DFT results

compound & system & theory & remark & Ir 4f7/2 core-level binding energy relative to EF (calibrated against one experimental peak) [eV] & ΔBE(Ir 4f7/2) vs. the substrate peak [eV] \\
\hline
adsorbate-free Ir(111) & surface Ir atom (bonded to H and 9 Ir; level with the adsorbate-free surface's top heavy atom; one of 2 alike) beside the adsorbed product of the step C5H5* → C5H4* + H* (earlier: Cp is adsorbed alone), coverage 0.98 per nm² & RPBE ΔSCF on r2SCAN+rVV10 geometries & its lab check passed, but had no case like this; the product may have lower forms & 60.30 & -0.51 \\